Simulation summary

| compound | space group | case | method | result |
|---|---|---|---|---|
| Sr2MgAu | #160 | - | DFT (LDA) | density of states within about 0.2 eV of the Fermi energy 0.704 states/eV per atom; average band velocity magnitude at E_F 4.482 10⁵ m/s |
| YScAg2 | #225 | - | SCAN | density of states within about 0.2 eV of the Fermi energy 0.617 states/eV per atom; average band velocity magnitude at E_F 5.308 10⁵ m/s |
| CaHfSb | #129 | - | DFT-r2SCAN | density of states within about 0.2 eV of the Fermi energy 0.316 states/eV per atom; Drude plasma energy ħω_p averaged over directions 2.818 eV; ħω_p,ab 3.406 eV; ω_p ∥ c 0.786 eV; direction-averaged resistivity scaling figure of merit (ρ_0λ) 33.31 10⁻¹⁶ Ω m²; basal-plane ρλ 22.72 10⁻¹⁶ Ω m² |
| Sr2Ag3In | #8 | pressure: 1 GPa | r²SCAN+SOC | density of states within about 0.2 eV of the Fermi energy 0.565 states/eV per atom |